Compound & System & Functional & Remark & Change in adsorption energy from the clean surface (positive if weaker) [eV] \\
\hline
CH2 adsorbed on Ir(111) precovered with 2.5 Me-amd per nm² & 1.61 nm² cell, Me-amd: N,N'-dimethylacetamidinate & optB88-vdW//rev-vdW-DF2 & the same calculation in rev-vdW-DF2 missed its lab check on clean surfaces; an adsorbed state may be short-lived; the clean surface's cell may differ in width & 0.11 \\
CH3CHOH on Rh(111) with 1.3 hfac nm⁻² preadsorbed & 1.57 nm² cell, hfac: hexafluoroacetylacetonate & r²SCAN+rVV10//rev-vdW-DF2 & the same calculation in rev-vdW-DF2 missed its lab check on clean surfaces; the slab's lower magnetic state isn't used; the clean surface's cell may differ in width & -0.30 \\
HCOOH adsorbed on a (321) molybdenum surface already carrying 1.8 acetylacetonate groups per square nanometer & 1.67 nm² cell, acac: acetylacetonate & RPBE//rev-vdW-DF2 & the same calculation in rev-vdW-DF2 missed its lab check on clean surfaces; the layer has a lower arrangement that the search missed; the clean surface's cell may differ in width & 0.18 \\
CH2OH adsorbed on Ru(0001) precovered with 3.1 Me-amd per nm² & 1.59 nm² cell, Me-amd: N,N'-dimethylacetamidinate & r²SCAN+rVV10//rev-vdW-DF2 & the same calculation in rev-vdW-DF2 missed its lab check on clean surfaces; the clean surface's cell may differ in width & 0.39 \\